Computed values

r2SCAN predicts that Al10Ga4Ca2Sr10O32Te in I-4 has a mean atomic volume of 16.1 Å^3/atom.

r²SCAN+U ΔSCF, scaled to measurement predicts that BaLi2SiS4 in I-42m has an estimated lowest 4f→5d absorption energy of Ce³⁺ of 3.23 eV.

r2SCAN gives Fe5LiAs4 in C2/m a compression modulus of 95 GPa.

r2SCAN gives a (110)-oriented IrSc3O surface in Cmcm a surface energy of 1.40 J m⁻².

r²SCAN+U gives Cu2CaO4 in I4_1/a a crystallographic density D_x of 5.02 g/cm³ and an energy above the lowest-energy combination of other phases of -44 meV per atom.

r²SCAN+rVV10 predicts that a neutral Te vacancy in Ba4GeTe2 in I-42d has a total magnetic moment difference (cell with one vacancy minus perfect cell) of 0.00 μ_B.

r2SCAN gives SnGa2Ir2 in Pcca a mean atomic volume of 16.6 Å^3/atom.

r2SCAN gives Gd2GeO5 in P2_1/c a rigidity modulus of 48 GPa and a modulus of elasticity in tension of 126 GPa.

r²SCAN+U gives W8Sn8O33 in P1 a magnetization M of 0.00 Bohr magnetons per atom.

r²SCAN+U predicts that Co3CaAs8O16 in P-4b2 has a compression modulus of 61 GPa.

r2SCAN gives Sn6NiLu2 in Cmmm a compression modulus of 71 GPa.

r2SCAN gives a (111)-oriented cubic Laves phase Be2Ta surface a surface energy of 2.73 J m⁻².

vdW-DF3-opt2 gives W3Se2S4 in Cm a magnetization M of 0.00 Bohr magnetons per atom.

r²SCAN+rVV10 gives BeZn2Te3 in Imm2 a compression modulus of 55 GPa.

RPBE predicts that a (010)-oriented Hg2Cu3Pt4 surface in Cmmm has a ΔE_O (RPBE) of 2.50 eV, a ΔE_OOH* (RPBE) of 4.08 eV and a RPBE adsorption energy of O relative to that of OOH of -1.58 eV.

r²SCAN+rVV10 gives a (111)-oriented Ni2GeSe surface in Pmma a surface energy of 0.87 J m⁻².

r²SCANh gives NiBi2O6 in P4_2/mnm an enthalpy of formation of -1.00 eV/atom.

r2SCAN predicts that GaCo7HfLu3 in R3m has a crystallographic density D_x of 11.14 g/cm³, an energy above the lowest-energy combination of other phases of 32 meV per atom, an atomization energy per atom of 4.87 eV/atom and a N(E_F) of 0.56 per eV per atom.

r²SCAN+D4 gives GeSe (germanium selenide) in Pca2_1 a magnetization M of 0.00 Bohr magnetons per atom.

r²SCANh predicts that AuTi15O32 in P-1 (remark: the magnetic order is undecided) has a highest magnetic moment on any atom of 0.36 μ_B and a saturation magnetization of 0.02 T.

r2SCAN predicts that Y4TiGe3O14 in R-3m has a compression modulus of 213 GPa.

r²SCAN+rVV10 predicts that HfCs2O3 in Cmcm has an enthalpy of formation of -2.65 eV/atom.

r²SCAN, against HSE06's band edges gives interstitial H in OsSi2 in Cmce a donor ionisation energy (E_C − E_D) of 0.07 eV, an acceptor charge transition level referenced to the VBM of 1.35 eV, a deepest defect level measured from the nearest band edge of 0.07 eV and a formation energy of interstitial H⁺ with the Fermi level at the valence band maximum of 0.54 eV.

r2SCAN predicts that VZn4Li3S8 in P-4 has an enthalpy of formation of -1.07 eV/atom.